- InGaO<sub>3</sub> [R3c], +1.5% uniaxial strain parallel to [0001]: r2SCAN calculated band gap 2.39 eV [experiment: unstrained InGaO3 (β-Ga2O3 type, C2/m): band gap 3.3 eV (approximate)]
- B1 barium oxide, external pressure of 4 GPa: LDA electron effective mass m* 0.45 m0 [experiment: BaO (phase not stated) at ambient pressure: electron mass 0.86 m_e (500 to 700 K, polaron, Hall mobility)]
- Hf<sub>3</sub>SnO<sub>8</sub> [P-4m2]: PBE electron effective mass m* 0.44 m0
- CrFeB<sub>8</sub> [P2/m], under biaxial strain of -1.2% in the (001) plane: MACE-MPA-0 (machine-learned potential) energy relative to the unstrained structure 3.474 meV/atom, mean in-plane stress (negative in compression) -6.440 GPa